Simulation summary

Formula  System  Functional  Remark  Result
amorphous InGaZnO4 (cooled at 270 K/ps)  hydroxyl's O at interstitial H (charge +1)  LAK ΔSCF on r2SCAN geometries  a learned potential made the glass; some sites include a lasting rearrangement of the glass  1σ width of the O 1s core-level shift (CLS) distribution for 32 sites 0.49 eV
reaction Ge(OH)3-OGe(OH)3 + HO2⁻ (aq, Ge-O cleavage, anion O-O bond kept, GeO2 cluster model)  3 additional explicit water molecules, 1 M etchant, associative mechanism  ωB97M-V/C-PCM//B3LYP-D4  this method missed its lab check; the change with temperature is unreliable  decadic logarithm of the Eyring–Polanyi rate per bond in s⁻¹ at 80 °C with etchant at 1 mol dm⁻³ 5.6
gaseous SiF3(OiPr)  name: trifluoro(isopropoxy)silane  ωB97M-V//ωB97X-D3(BJ)  not checked against measurements  ionisation energy (vertical) 11.43 eV; adiabatic ionization potential 10.40 eV
SiCl2F2 adsorbed on Si-terminated C54-TiSi2(111)  -  optB88-vdW//rev-vdW-DF2  the same calculation in rev-vdW-DF2 missed its lab check on binding energies  ΔG_ads (harmonic approximation, 200 °C, 10 Pa) 0.79 eV; ΔG_ads (harmonic approximation, 300 °C, 10 Pa) 1.03 eV; ΔG_ads (harmonic approximation, 400 °C, 10 Pa) 1.26 eV
rutile TiO2 with 1 Er for Ti and 1 interstitial H in 8 formula units  lowest arrangement found, stress-free, space group P1  r2SCAN+rVV10  not checked against measurements  effective coordination number (ECoN) of Er 6; largest erbium shift from the ideal position 0.06 Å; largest oxygen shift from the ideal position 0.29 Å; average H–ligand bond length 0.979 Å; d_min of H bonds 0.979 Å; effective coordination number (ECoN) of H 1
amorphous In-Zn oxide (In:Zn = 5:1)  O atom (bonded to 4 In; 3.84 Å from the defect) at an O vacancy holding one H (charge +1; as H on metal; the missing O was bonded to 4 In; nearest metals In at 2.2 Å, In at 2.3 Å, In at 2.5 Å, In at 2.7 Å and Zn at 2.9 Å)  HSE06 on r2SCAN geometries  such values missed their lab check; a learned potential made the glass  NQCC C_Q for ¹⁷O 2.42 MHz
Pbcn ZrO2 (101) slab in vacuum (5 cation layers)  bare slab, Miller indices for a 5.0 × 5.6 × 5.2 Å cell  PBEsol on r2SCAN+rVV10 geometries  not checked against measurements; the Pbcn crystal isn't quite a minimum; the film left that phase as it relaxed, and what it became depends on the search  slab energy in excess of the bulk crystal divided by the total area of both surfaces 1.345 J/m²; excess energy over the monoclinic bulk crystal (space group P21/c) 840.4 meV per cation; magnitude of the vacuum-level offset between the two faces 0.84 eV
amorphous Si3N4 with 4.3 NH2 and 4.3 NH per nm²  reaction N-H* + Si2H6 → N-SiH3* + SiH4, 1.16 nm² cell, gas at 10 Pa  transition-state theory on rev-vdW-DF2//r2SCAN+rVV10  this method missed its lab check on sticking probabilities; a lower path may exist; its edge-sharing tetrahedra may be unusually reactive; one patch of a glass that a learned potential made; the slab has a lower form; with estimated vibrations  lg(r_net / s⁻¹) per site, competing pathways excluded, T = 150 °C -9.6; lg(r_net / s⁻¹) per site, competing pathways excluded, T = 250 °C -7.6; lg(r_net / s⁻¹) per site, competing pathways excluded, T = 350 °C -6.2; lg(r_net / s⁻¹) per site, competing pathways excluded, T = 450 °C -5.2
otherwise hydrogen-covered silicon (001)-(2×1) surface with SB steps in the nonrebonded configuration  reaction SiH2CH3* + H* → SiH2* + CH4(g) (elimination from an adsorbed fragment; the group's CH3 leaves with the other site's H) at two neighbouring atoms of a step's edge (Si-SiH2CH3 and Si-H), surface cell area 4.73 nm²  r2SCAN+rVV10  the path's product lies well above the lowest  ZPE correction to the reaction energy, with separated products as the final state -0.04 eV
gas-phase dissociative electron attachment e⁻ + Ta(NMe2)2 → Ta(NMe2)⁻ + NMe2  -  r2SCAN-D4//ωB97X-D3(BJ)  not checked against measurements  thermochemical threshold at 0 K 3.48 eV
amorphous In-Ga-Zn oxide (In:Ga:Zn = 5:1:6)  Zn atom (bonded to 4 O; 3.21 Å from the defect) at an O vacancy holding two H (charge +2; as one H on metal and a hydroxyl; the missing O was bonded to 2 In and 1 Ga; nearest metals Ga at 1.7 Å, In at 2.1 Å, Zn at 3.2 Å, In at 3.3 Å and Zn at 3.4 Å)  r²SCAN  not checked against measurements; a learned potential made the glass; without the cell's charged background, about 0.2 eV higher per unit of positive charge; with the core hole its sign may differ  ΔE_B(Zn 1s, initial state) with respect to the pristine-film Zn average 0.09 eV; initial-state Zn 1s core-level binding energy shift relative to the same atom in the defect-free structure 0.10 eV
a-In–Ga–Zn–O with cation ratio In:Ga:Zn = 3:1:2  O atom (neighbours Ga at 1.88 Å (which has 3 O), Zn at 1.96 Å (4 O), In at 2.24 Å (5 O), Zn at 2.31 Å (4 O); 2.24 Å from the defect) at an O vacancy (charge 0; the missing O was bonded to 2 In, 1 Ga and 1 Zn; nearest metals Ga at 1.5 Å, In at 1.9 Å, Zn at 2.0 Å, In at 2.6 Å and Ga at 3.0 Å)  HSE06 on r2SCAN geometries  such values missed their lab check; a learned potential made the glass  NQCC C_Q for ¹⁷O -3.14 MHz; electric field gradient asymmetry parameter 0.78